Compound	Case	Theory	Remark	¹⁷O quadrupole coupling C_Q (eQV_zz/h) [MHz]
amorphous indium-gallium oxide (1:5 In:Ga)	O atom (bonded to 3 Ga; 2.90 Å from the defect) at an O vacancy with one H 2.2 Å away (charge -1; as H on metal; the missing O was bonded to 3 Ga; the metals nearest to the vacant site are Ga at 1.5 Å, Ga at 1.6 Å, Ga at 2.2 Å, In at 3.2 Å and Ga at 3.4 Å)	HSE06 on r2SCAN geometries	such values missed their lab check; a learned potential made the glass; metals trap two of the electrons, and in HSE06 such forms are almost never as stable as charge +1	6.28